First-principles data

- monoclinic NiCoIr2Al4 (space group C2/m, monoclinic): r2SCAN meta-GGA volume per atom 12.6 Å^3/atom
- tetragonal ordered HgS0.5Te0.5 (space group P-4m2, tetragonal), Te-site Cl (Cl_Te), 1 in 8: vdW-DF3-opt2 (remark: doubtful: it includes the strain energy of another functional's geometry) substitution energy E_sub -0.76 eV
- monoclinic Sn4YLa3 (space group Cm, monoclinic): r2SCAN meta-GGA bulk modulus B 61 GPa
- orthorhombic Sn2BaO3 (space group Pca21, orthorhombic), O-site P (P_O) (site 2 of 3), 1 in 12: HSE06 hybrid DFT (remark: doubtful: a missing or small moment may come from starting with too little spin, or none) calculated largest Eg near the Fermi energy 1.206 eV, calculated E_gap (HOMO-LUMO) 0.000 eV
- Ga3AlP2SbAs (space group P1): HSE06 hybrid DFT calculated energy band gap 1.04 eV
- (0 0 1)-oriented tetragonal WTa2 surface (space group I4/mmm, tetragonal), 9.8 Å film: r²SCAN+SOC density of states N(E) averaged over approximately EF ± 0.2 eV 0.640 states/eV per atom
- CaAu4Cd2 (space group I4/mmm), (100) surface, 7.1 Å film: v2-sregTM (remark: doubtful) density of states N(E) averaged over approximately EF ± 0.2 eV 0.370 states/eV per atom
- rhombohedral Zn6MgSe7 (space group R3m, rhombohedral), neutral Se monovacancy (V_Se) (site 2 of 7), 42-atom cell: B1WC calculated largest Eg near the Fermi energy 2.225 eV, calculated E_gap (HOMO-LUMO) 2.225 eV
- BaMg2Ti2O7 (space group Cmm2): optPBE-vdW (remark: doubtful) harmonic mean of the directional hole effective masses 1.571 m_0
- monoclinic InTl3Te2 (space group Cm, monoclinic): PET-OMAD-S (machine-learned potential) E_form -0.19 eV per atom
- stannite copper cadmium tin selenide (space group I-42m, tetragonal), Se-site P (P_Se), 1 in 16: HSE06 hybrid DFT (remark: doubtful: it includes the strain energy of another functional's geometry) substitution energy E_sub 1.61 eV
- (1 0 0)-oriented monoclinic Sc5GeTe5 surface (space group C2/m, monoclinic), 18.1 Å film: HSE06 hybrid DFT (remark: doubtful: it includes the strain energy of another functional's geometry) surface formation energy 0.96 J/m²